Calculations on rhombohedral Mg2ScCr3Se8 in R-3m with r²SCAN yield a net magnetic moment of 0.00 μB per atom. With r2SCAN+rVV10, we obtain for CaTl2Bi in P4/mmm a volume of 29.3 Å³ per atom. Calculations on orthorhombic Ca5In2Sb6 in Pbam with r2SCAN+rVV10 with independent particles and HSE06's gap, where absorption reaches 1 per μm (remark: 0.42 eV above the gap) yield a photon energy at which absorption reaches 1 per μm of 1.05 eV. Calculations on hexagonal SrCa2Lu6O12 in P-6 with r²SCAN yield a lattice thermal conductivity in its best direction at 300 K by the Boltzmann equation in r2SCAN of 3.87 W/(m K).